First-principles data

Compound, Symmetry, Case, Theory, Volume [Å³ per atom]
orthorhombic PInO3, Pnma, -, GAM, 13.0
InAlPSb, P21/m, +2% biaxial strain in the (001) plane, PBEsol, 22.8
orthorhombic TiNi4Zn2Ge, Immm, -, PBEsol, 12.0
β-krypton difluoride, -, under 2 GPa, r2SCAN+D3(BJ), 17.8